[HISS + transition-state theory with r²SCAN prefactors] interstitial H in loosely packed, low-density amorphous InGaZnO4 (4.75 g/cm³), number of atoms: 168, sample index: 7 (remark: a learned potential made the glass; the activation energy is too high, to judge by measurements): Arrhenius activation energy of the defect diffusivity (q = +1, 100–400 °C) = 1.40 eV, log10 of the frequency factor D_0 for diffusion in cm²/s, charge +1, 100–400 °C = -2.0
[HSE06 + transition-state theory with r²SCAN prefactors] interstitial H in non-crystalline Sn-Zn oxide of metal ratio Sn:Zn = 1:1, number of atoms: 155, sample index: 5 (remark: a learned potential made the glass; the activation energy is too high, to judge by measurements on In-Ga-Zn oxides): Arrhenius activation energy of the defect diffusivity (q = +1, 100–400 °C) = 1.18 eV, log10 of the frequency factor D_0 for diffusion in cm²/s, charge +1, 100–400 °C = -1.7
[DD-PBE0 + transition-state theory with r²SCAN prefactors] interstitial H in non-crystalline Sn-Zn oxide of metal ratio Sn:Zn = 1:2, number of atoms: 154, sample index: 3 (remark: a learned potential made the glass; the activation energy is too high, to judge by measurements on In-Ga-Zn oxides): Arrhenius activation energy of the defect diffusivity (q = +1, 100–400 °C) = 1.19 eV, log10 of the frequency factor D_0 for diffusion in cm²/s, charge +1, 100–400 °C = -1.5
[DD-PBE0 + transition-state theory with r²SCAN prefactors] interstitial H in non-crystalline In-Si oxide of metal ratio In:Si = 5:1, number of atoms: 155, sample index: 5 (remark: a learned potential made the glass; the activation energy is too high, to judge by measurements on In-Ga-Zn oxides): Arrhenius activation energy of the defect diffusivity (q = +1, 100–400 °C) = 1.17 eV, log10 of the frequency factor D_0 for diffusion in cm²/s, charge +1, 100–400 °C = -1.3